Simulation summary

With HSE06+D3, we obtain for Al2Mg2S5 (P-3m1, trigonal) (temperature: 300) a κ_ph at 300 K along the most thermally conductive direction, from the BTE at the HSE06 level of 16.75 W/m-K, an average lattice thermal conductivity without isotope scattering at 300 K from the Boltzmann transport equation using HSE06 of 12.07 W/m-K, a 4ph share of the total scattering rate of heat-carrying phonons at 300 K (HSE06 phonon BTE) of 6.2 %, a Λ_50 at 300 K (phonon BTE, HSE06) of 31.9 nm, a 300 K lattice thermal conductivity (LTC) along a from the Peierls–Boltzmann equation using HSE06 of 16.75 W/m-K and a HSE06 phonon thermal conductivity in the b direction at 300 K from Boltzmann transport theory of 16.75 W/m-K.
With HSE06 hybrid DFT, we obtain for Cu2VO7As (Cc, monoclinic) (temperature: 300) (remark: without scattering by spins) a κ_ph at 300 K along the most thermally conductive direction, from the BTE at the HSE06 level of 2.52 W/m-K, an average lattice thermal conductivity without isotope scattering at 300 K from the Boltzmann transport equation using HSE06 of 1.89 W/m-K, a 300 K lattice thermal conductivity (LTC) along a from the Peierls–Boltzmann equation using HSE06 of 1.43 W/m-K, a HSE06 phonon thermal conductivity in the b direction at 300 K from Boltzmann transport theory of 1.98 W/m-K and a c-axis lattice thermal conductivity at 300 K from the Boltzmann transport equation with HSE06 of 1.73 W/m-K.